First-principles data

[r²SCAN+D3(BJ)] γ-TeO₂, As_O (next to 1 Te), 1/16 substitution: net spin magnetization integrated over the cell = 1 Bohr magnetons, maximum local spin moment = 0.505 Bohr magnetons
[DFT-r2SCAN] Al₂Ir₂La(100) surface [P4/nmm], 6.4 Å thin film: E_surf = 1.63 J/m²
[DFT-PBEsol] Sn4Bi2P [R-3m], (10-11) surface, 7.4 Å film: electron work function = 4.11 eV
[B3PW91] Sc₂Ba₂O₅ [C2/c], H_O (site 2 of 4), 1/20 substitution (remark: doubtful: a hybrid seldom loses a moment, so this one has probably kept a false state from its start): computed largest energy gap near the Fermi level = 3.257 eV, computed E_gap (HOMO-LUMO) = 0.000 eV, net spin magnetization integrated over the cell = 0.000 Bohr magnetons, maximum local spin moment = 0.000 Bohr magnetons
[DFT-PBEsol] Rh3Co5 [P2/m]: ΔHf = 0.09 eV/atom
[r²SCAN+SOC] SrCuGaSi2 [I-4m2], (100) surface, 6.4 Å film: electronic density of states near the Fermi level (within about 0.2 eV) = 0.325 states/eV per atom
[DFT-r2SCAN] SnFe₃, (101̄0)-oriented film, ~9 Å thick, outermost Sn replaced by Pb: electronic density of states near the Fermi level (within about 0.2 eV) = 0.578 states/eV per atom, spin polarization P close to the Fermi level = -29.45 %, maximum local spin moment = 2.774 Bohr magnetons
[DFT-HSE06] ordered MgSe₀.₅Te₀.₅(101̄0) surface [R3̄m], 10.4 Å thin film: computed minimum direct band gap = 1.024 eV
[DFT-PBEsol] chalcopyrite CdGeP₂, Ni_Ge, 1/8 substitution (remark: doubtful): net spin magnetization integrated over the cell = 0.146 Bohr magnetons, maximum local spin moment = 0.055 Bohr magnetons
[GW (G0W0 from PBEsol)] Ag₂GeS₂Se(100) surface [Cmc2₁], 5.9 Å thin film: computed minimum direct band gap = 3.139 eV
[TM] low cristobalite (SiO₂), H_O, 1/32 substitution: net spin magnetization integrated over the cell = 1 Bohr magnetons, maximum local spin moment = 0.280 Bohr magnetons
[HSE06+D3(BJ)] Ta₂Se [P4/nmm], Ca_Ta (13-fold site), 1/16 substitution: electronic density of states near the Fermi level (within about 0.4 eV) = 0.308 states/eV per atom